Calculated properties

Within LDA + Landauer transport, the Mn impurity in a Σ5(001) twist boundary of FCC Ir (on Ir sites, solute coverage 1.35 atoms/nm²) (remark: the same calculation in r2SCAN missed its lab check on pure metals' clean boundaries; what a magnetic solute adds depends strongly on the functional; may not be converged) is found to have a specific resistance of one spin channel alone (spin up) of 1.27 fΩ m² and a specific resistance of one spin channel alone (spin down) of 1.32 fΩ m². Within r2SCAN + Landauer transport, substitutional Mn on the Al site at the Σ5(210)[001] symmetric tilt grain boundary of CsCl-type RuAl (solute coverage 2.51 atoms/nm²) (remark: this method missed its lab check on pure metals' clean boundaries; what a magnetic solute adds depends strongly on the functional; may not be converged) is found to have a specific resistance of one spin channel alone (spin up) of 3.93 fΩ m² and a specific resistance of one spin channel alone (spin down) of 4.00 fΩ m². Mn at the Σ3 (112)[1-10] symmetric tilt grain boundary in fcc Rh (substituting for Rh, 2.83 solute atoms per nm²) was studied in LDA + Landauer transport (remark: the same calculation in r2SCAN missed its lab check on pure metals' clean boundaries; the solute hardly binds there; the solute's site lies off the boundary plane; what a magnetic solute adds depends strongly on the functional; may not be converged), where its specific resistance of one spin channel alone (spin up) equals 0.815 fΩ m² and its specific resistance of one spin channel alone (spin down) equals 1.02 fΩ m². Co substituting for Al at the Σ11 (113)[1-10] symmetric tilt grain boundary in L12 Al3Sc (1.81 solute atoms per nm²) was studied in LDA + Landauer transport (remark: the same calculation in r2SCAN missed its lab check on pure metals' clean boundaries; the solute hardly binds there; the solute's site lies off the boundary plane; what a magnetic solute adds depends strongly on the functional; the functionals differ on the solute's moment; may not be converged; its magnetic state is unsure), where its specific resistance of one spin channel alone (spin up) equals 3.74 fΩ m² and its specific resistance of one spin channel alone (spin down) equals 3.74 fΩ m².